Simulation summary

At the PET-OMAD-S (machine-learned potential) level, Te(Sb) (next to 1 Al and 3 Ga) in ordered Ga0.625Al0.375As0.75Sb0.25 (space group Pm) (1 out of 4) shows a ΔE_sub of -0.32 eV.